DFT results

Crystal; Space group; System; Functional; Result
Al4Sb3As; P-43m; Pt on Al's site, an ordered alloy; r2SCAN+rVV10; Bader charge of the Pt atom in charge state 0 -0.60 e
Aurivillius-phase strontium bismuth tantalate; Cmc21; interstitial Pt atom; r2SCAN; "Bader charge of the Pt atom in charge state +5 1.50 e; Bader charge of the Pt atom in charge state +4 0.93 e; Bader charge of the Pt atom in charge state +2 0.94 e"